Compound, Space group, System, Theory, Remark, Result
quadruple perovskite Cu3Mn4CeO12, -, "Li_Cu, 1 in every 6 substituted", DFT (PBEsol), -, density of states within about 0.4 eV of the Fermi level 0.557 states/eV per atom; spin polarisation near the Fermi level -3.02 %; net spin moment of the cell 18.8 μB; largest spin moment on one atom 2.175 μB
GaMn, #166, "Si_Ga (site 1 of 3), 1 in every 13 substituted", r2SCAN+rVV10, -, density of states within about 0.4 eV of the Fermi level 0.496 states/eV per atom; spin polarisation near the Fermi level -21.01 %; largest spin moment on one atom 3.149 μB
Zr5Sc3Fe2Co6, C2, -, DFT (PBEsol), doubtful: it relaxed to a cell whose proportions differ from the given one's by over 8%, volume 15.1 Å³/atom
AlGa2N3, #6, "V_N (q = 0) (site 4 of 6), 48-site supercell, all Δμ = 0 relative to the elemental phases", DFT (PBEsol), -, formation energy 5.21 eV
GaCdSbSe, #160, "(11-20) slab, 15.1 Å thick film", HISS+SOC, -, ionization potential 5.40 eV
AlNbO4, P21212, "(010) surface, 9.9 Å film", DFT (PBEsol), -, surface energy 1.25 J/m2
Ca3Au2Zn2Sb4, P-3m1, "Lu substituting for Ca (12-fold site), 1 in 9", HSE12s, -, density of states within about 0.4 eV of the Fermi level 0.231 states/eV per atom
SnZrO4, #119, "(100) slab, 7.9 Å thick film", hybrid DFT (HSE06), -, surface energy 1.03 J/m2